DFT results

| Crystal | Case | Theory | Remark | Result |
|---|---|---|---|---|
| amorphous In-Ga-Zn oxide (In:Ga:Zn = 1:3:2) | O atom (bonded to 1 In and 3 Ga at 1.88 to 2.39 Å), defect-free, quenched sample 8 | HSE06 on r2SCAN geometries | such values missed their lab check; a learned potential made the glass | ¹⁷O quadrupole coupling constant (C_Q) 3.17 MHz |
| amorphous In-Ga-Zn oxide (In:Ga:Zn = 1:2:1) | O atom (bonded to 1 In, 1 Ga and 1 Zn at 1.82 to 2.07 Å), defect-free, quenched sample 5 | r2SCAN meta-GGA | such values missed their lab check; a learned potential made the glass | ¹⁷O quadrupole coupling constant (C_Q) 5.82 MHz; EFG asymmetry parameter η 0.36 |
| amorphous In-Ga oxide (In:Ga = 3:1) | O atom (bonded to 4 In; 3.38 Å from the defect) at an O vacancy holding one H (charge +1; as H on metal; the missing O was bonded to 3 In and 1 Ga; nearest metals Ga at 1.8 Å, In at 2.2 Å, In at 2.3 Å, In at 2.8 Å and Ga at 3.4 Å) | HSE06 on r2SCAN geometries | such values missed their lab check; a learned potential made the glass | ¹⁷O quadrupole coupling constant (C_Q) -2.50 MHz |
| amorphous In-Ga mixed oxide with a molar In-to-Ga ratio of 1:2 | O atom (bonded to 1 In and 3 Ga at 1.90 to 2.19 Å), pristine structure from quench run 7 | r2SCAN meta-GGA | such values missed their lab check; a learned potential made the glass; the sign means little, as η is near 1 | ¹⁷O quadrupole coupling constant (C_Q) 2.76 MHz; EFG asymmetry parameter η 0.91 |
| amorphous Ga-Zn mixed oxide with a molar Ga-to-Zn ratio of 1:5 | O atom (bonded to 1 Ga and 2 Zn; 2.79 Å from the defect) at an O vacancy (charge +2; the missing O was bonded to 1 Ga and 3 Zn; nearest metals Zn at 2.3 Å, Zn at 2.4 Å, Zn at 2.5 Å, Ga at 3.1 Å and Zn at 3.4 Å) | LAK on r2SCAN geometries | such values missed their lab check; a learned potential made the glass; includes a lasting rearrangement of the glass | ¹⁷O quadrupole coupling constant (C_Q) 5.48 MHz |
| amorphous In-Zn oxide (In:Zn = 5:1) | O atom (bonded to 3 In and 1 Zn; 3.31 Å from the defect) at an O vacancy with one H 2.1 Å away (charge -1; as H on metal; the missing O was bonded to 3 In; the metals nearest to the vacant site are In at 1.7 Å, In at 1.8 Å, In at 2.2 Å, In at 3.6 Å and In at 3.9 Å) | LAK on r2SCAN geometries | such values missed their lab check; a learned potential made the glass; the structure isn't a minimum in HSE06; metals trap two of the electrons, and in HSE06 such forms are almost never as stable as charge +1 | ¹⁷O quadrupole coupling constant (C_Q) -2.30 MHz |
| amorphous In-Zn oxide (In:Zn = 1:3) | O atom (bonded to 1 In and 3 Zn; 2.78 Å from the defect) at an O vacancy (charge 0; the missing O was bonded to 1 In and 3 Zn; nearest metals Zn at 1.5 Å, Zn at 1.5 Å, In at 2.1 Å, Zn at 2.5 Å and Zn at 3.0 Å) | r2SCAN meta-GGA | such values missed their lab check; a learned potential made the glass; it may ionize in a larger cell | ¹⁷O quadrupole coupling constant (C_Q) -3.29 MHz; EFG asymmetry parameter η 0.45 |
| amorphous mixed oxide of indium, gallium and zinc in the atomic proportions 1:1:2 | O atom (bonded to 2 In, 1 Ga and 1 Zn; 2.71 Å from the defect) at an O vacancy with one H 3.4 Å away (charge -1; as H on metal; the missing O was bonded to 1 Ga and 3 Zn; the metals nearest to the vacant site are Zn at 1.5 Å, Ga at 1.6 Å, Zn at 2.8 Å, Zn at 3.3 Å and Zn at 3.4 Å) | HSE06 on r2SCAN geometries | such values missed their lab check; a learned potential made the glass; metals trap two of the electrons, and in HSE06 such forms are almost never as stable as charge +1; the sign means little, as η is near 1 | ¹⁷O quadrupole coupling constant (C_Q) 3.12 MHz |
| amorphous In-Zn mixed oxide with a molar In-to-Zn ratio of 1:2 | O atom (bonded to 1 In and 3 Zn at 2.06 to 2.20 Å), pristine structure from quench run 7 | HSE06 on r2SCAN geometries | such values missed their lab check; a learned potential made the glass | ¹⁷O quadrupole coupling constant (C_Q) 4.93 MHz |
| amorphous Ga-Zn mixed oxide with a molar Ga-to-Zn ratio of 1:2 | O atom (bonded to 1 Ga and 3 Zn; to 1 Ga and 2 Zn without the defect; 3.01 Å from the defect) at interstitial H (charge -1; as a hydroxyl; nearest metals Zn at 2.4 Å, Zn at 2.4 Å, Zn at 2.7 Å, Zn at 2.9 Å and Ga at 3.3 Å) | r2SCAN meta-GGA | such values missed their lab check; a learned potential made the glass; metals trap two of the electrons, and in HSE06 such forms are almost never as stable as charge +1; includes a lasting rearrangement of the glass | ¹⁷O quadrupole coupling constant (C_Q) 3.21 MHz; EFG asymmetry parameter η 0.70 |
| amorphous InGaZnO4 quenched at 3 K/ps | O atom (bonded to 1 In and 2 Ga; 3.52 Å from the defect) at an O vacancy (charge +2; the missing O was bonded to 2 Ga and 2 Zn; nearest metals Ga at 2.1 Å, Zn at 2.2 Å, Zn at 2.3 Å, Ga at 2.4 Å and In at 3.4 Å) | LAK on r2SCAN geometries | such values missed their lab check; a learned potential made the glass | ¹⁷O quadrupole coupling constant (C_Q) 4.83 MHz |
| amorphous mixed oxide of indium, gallium and zinc in the atomic proportions 1:1:4 | O atom (bonded to 2 Ga and 2 Zn; 3.69 Å from the defect) at an O vacancy (charge 0; the missing O was bonded to 4 Zn; nearest metals Zn at 1.6 Å, Zn at 1.7 Å, Zn at 1.8 Å, Zn at 1.8 Å and Ga at 3.5 Å) | r2SCAN meta-GGA | such values missed their lab check; a learned potential made the glass | ¹⁷O quadrupole coupling constant (C_Q) 1.76 MHz; EFG asymmetry parameter η 0.55 |
| amorphous mixed oxide of indium, gallium and zinc in the atomic proportions 10:1:1 | O atom (bonded to 4 In; 3.41 Å from the defect) (the higher in coupling of 2 such) at an O vacancy (charge +2; the missing O was bonded to 2 In and 1 Zn; nearest metals Zn at 2.2 Å, In at 2.3 Å, In at 2.9 Å, Ga at 3.0 Å and In at 3.6 Å) | HSE06 on r2SCAN geometries | such values missed their lab check; a learned potential made the glass | ¹⁷O quadrupole coupling constant (C_Q) 3.14 MHz |
| amorphous mixed oxide of indium, gallium and zinc in the atomic proportions 2:1:2 | O atom (bonded to 3 In and 1 Zn; 2.82 Å from the defect) at an O vacancy (charge 0; the missing O was bonded to 3 In and 1 Zn; nearest metals In at 1.7 Å, Zn at 1.8 Å, In at 2.1 Å, In at 2.6 Å and Zn at 3.5 Å) | LAK on r2SCAN geometries | such values missed their lab check; a learned potential made the glass | ¹⁷O quadrupole coupling constant (C_Q) -2.57 MHz |
| amorphous mixed oxide of indium, gallium and zinc in the atomic proportions 1:4:1 | O atom (bonded to 1 In and 2 Ga; 3.75 Å from the defect) at interstitial H (charge -1; as a hydroxyl; nearest metals Ga at 2.3 Å, Ga at 2.5 Å, Ga at 2.5 Å, Ga at 2.9 Å and In at 3.3 Å) | HSE06 on r2SCAN geometries | such values missed their lab check; a learned potential made the glass; metals trap two of the electrons, and in HSE06 such forms are almost never as stable as charge +1; includes a lasting rearrangement of the glass | ¹⁷O quadrupole coupling constant (C_Q) 5.67 MHz |
| amorphous In-Ga-Zn oxide (In:Ga:Zn = 2:3:1) | O atom (neighbours Ga at 1.86 Å (which has 5 O), Zn at 2.03 Å (5 O), In at 2.10 Å (6 O); 2.85 Å from the defect) at interstitial H (charge -1; as H on metal; nearest metals Zn at 1.7 Å, Zn at 2.0 Å, In at 2.4 Å, In at 2.8 Å and Ga at 3.6 Å) | LAK on r2SCAN geometries | such values missed their lab check; a learned potential made the glass; usually not the lowest form at this charge; includes a lasting rearrangement of the glass | ¹⁷O quadrupole coupling constant (C_Q) 4.33 MHz; EFG asymmetry parameter η 0.40 |